Simulation summary

compound & symmetry & system & method & result \\
\hline
Zr$_2$Ti$_2$CN$_3$ & R3m & (11$\bar{2}$0) facet, 4.7 Å slab & PBEsol & E$_{vac}$ − E$_F$ 3.27 eV \\
ScInGaCrO$_6$ & R3 & - & PBEsol & Voigt–Reuss–Hill shear modulus 81.94 GPa; Hill Young's modulus E$_H$ 216.0 GPa; elastic stiffness coefficient c$_{11}$ 324.8 GPa; elastic stiffness coefficient c$_{12}$ 166.3 GPa; elastic stiffness coefficient c$_{13}$ 133.6 GPa; elastic stiffness coefficient c$_{33}$ 275.2 GPa \\